formula & symmetry & functional & remark & mixing energy relative to Sr and Ca in the Fm$\bar{3}$m structure [meV per atom] \\
\hline
ordered Sr$_{0.375}$Ca$_{0.625}$ & I4/mmm & PBEsol & doubtful: it includes the strain energy of another functional's geometry & 18.35 \\